Computed values

tetragonal ZrO<sub>2</sub>, C on the Zr site (C<sub>Zr</sub>) by G0W0 from r2SCAN + r2SCAN relaxation energies (remark: the host's gap may be too narrow; the carriers probably lie mostly on the host's atoms; not converged with the cell's size; not checked against measurements) => (4+/2+) transition level above the valence band 1.42 eV
monoclinic InGaZnO<sub>4</sub> in P2/m, Se on the O site (Se<sub>O</sub>), ordered cation arrangement, at the O site with 2 Ga and 2 Zn nearest neighbours, mean distance 2.03 Å, net magnetization 1 μB in charge state +1 and 0 μB in charge state 0, metastable structure in charge state 0 by DD-r2SCAN (remark: one charge is never the lowest (negative U)) => (+/0) donor level above the valence band 1.72 eV, (+/0) donor level below the conduction band 2.36 eV
rhombohedral BaTiO<sub>3</sub> in R3m, Ga on the Ti site (Ga<sub>Ti</sub>) by DD-RSH-CAM (remark: a charge may not be stable; this method missed its lab check) => (0/-) acceptor level above the valence band 1.39 eV, (0/-) acceptor level below the conduction band 3.92 eV
Nb substituting for Mo adjacent to V_Te in free-standing monolayer 2H-MoTe<sub>2</sub> by rev-vdW-DF2 (remark: such values missed their lab check) => (-/2-) double acceptor level above the valence band 1.76 eV, (-/2-) double acceptor level below the conduction band -0.65 eV, position of the -1/-2 defect transition level relative to E<sub>vac</sub> -3.32 eV
ZnSe, Sn on the Se site (Sn<sub>Se</sub>) by HSE06 (remark: the host's gap may be too narrow) => (4+/3+) transition level above the valence band 0.41 eV, (4+/3+) transition level below the conduction band 2.01 eV, (3+/+) transition level above the valence band 0.47 eV, (3+/+) transition level below the conduction band 1.95 eV, (+/0) donor level above the valence band 0.99 eV, (+/0) donor level below the conduction band 1.43 eV
m-HfO<sub>2</sub>, Al at an interstitial site (Al<sub>i</sub>) by r2SCAN with HSE06 band edges (remark: a lower state may be missing; an unsure finite-size correction; the host's gap may be too narrow; the carriers probably lie mostly on the host's atoms) => (3+/+) transition level above the valence band 4.37 eV, (3+/+) transition level below the conduction band 1.31 eV
HfZrO4 in Pc, W on Hf's site next to interstitial H, an ordered alloy, in its lowest form at each charge by r²SCAN (remark: not checked against measurements) => (0/-) acceptor level above the valence band 3.43 eV, pressure coefficient of the (0/-1) charge transition level with respect to the valence band edge 30 meV/GPa, pressure coefficient of the depth of the (0/-1) charge transition level below the conduction band edge -17 meV/GPa
In-site Ga in free-standing InSe single layer by r2SCAN+rVV10 (remark: such values missed their lab check) => (+/0) donor level above the valence band -0.26 eV, (+/0) donor level below the conduction band 2.33 eV, position of the +1/0 defect transition level relative to E<sub>vac</sub> -6.53 eV
alpha-quartz SiO2 in P3221, Mg on Si's site next to interstitial H, net spin 0 μB at charge +1 and 1 μB at charge 0, in a metastable form at charge +1 by HISS (remark: it has rearranged away from the named sites; this method missed its lab check) => (+/0) donor level above the valence band 2.12 eV, (+/0) donor level below the conduction band 6.85 eV
Mg dissolved interstitially in amorphous silicon nitride SiN:H with 20% H, averaged over the lowest-energy site in each cell by DD-PBE0 on r2SCAN geometries (remark: not checked against measurements; the glass is a bond-switching model; the guest binds to a flaw of the glass in some cells; a charge between them is left out, as it didn't stay on the guest) => (2+/0) transition level above the valence band 2.81 eV
AlN, W at an interstitial site (W<sub>i</sub>) by HSE06 (remark: a lower state may be missing; the guest may have taken a host atom's site; spin-orbit coupling matters here, and is left out; less sure for a partly filled d or f shell; the host's gap may be too narrow; this method missed its lab check) => (4+/3+) transition level above the valence band 1.07 eV, (4+/3+) transition level below the conduction band 4.53 eV
Zr_Mo defect in a free-standing 2H-MoSe<sub>2</sub> monolayer by rev-vdW-DF2 (remark: such values missed their lab check) => (-/2-) double acceptor level above the valence band 1.30 eV, (-/2-) double acceptor level below the conduction band 0.19 eV, position of the -1/-2 defect transition level relative to E<sub>vac</sub> -4.23 eV
wurtzite GaN in P63mc, Zn on Ga's site by HSE06 (remark: the host's gap may be too narrow; not checked against measurements) => (0/-) acceptor level above the valence band 0.30 eV, (0/-) acceptor level below the conduction band 2.91 eV [experiment: GaN (P63mc): defect level above the valence band = 0.37 eV (for Zn, acceptor, one of five Zn levels); GaN (wurtzite, P63mc): defect level above the valence band = 340 meV (for Zn, acceptor, Ga site, approximate)]
hydrogen adatom on a single layer of MoSi<sub>2</sub>N<sub>4</sub> in vacuum, with no substrate by rev-vdW-DF2 (remark: a shallow level, mostly set by the cell's size; depends on the cell's size; one charge is never the lowest in HSE06 (negative U); such values missed their lab check) => (+/0) donor level above the valence band 1.21 eV, (+/0) donor level below the conduction band 0.56 eV, position of the +1/0 defect transition level relative to E<sub>vac</sub> -4.37 eV
Ni on Pd's site in free-standing monolayer PdSe2 (pentagonal) by dielectric-dependent range-separated hybrid r2SCAN (remark: such values missed their lab check) => (0/-) acceptor level above the valence band 2.59 eV, (0/-) acceptor level below the conduction band 0.21 eV, position of the 0/-1 defect transition level relative to E<sub>vac</sub> -3.71 eV
Ni_Mo defect in a free-standing 2H-MoS<sub>2</sub> monolayer by dielectric-dependent range-separated hybrid r2SCAN (remark: such values missed their lab check) => (+/0) donor level above the valence band 0.67 eV, (+/0) donor level below the conduction band 2.08 eV, position of the +1/0 defect transition level relative to E<sub>vac</sub> -5.99 eV, (0/-) acceptor level above the valence band 1.74 eV, (0/-) acceptor level below the conduction band 1.01 eV, position of the 0/-1 defect transition level relative to E<sub>vac</sub> -4.92 eV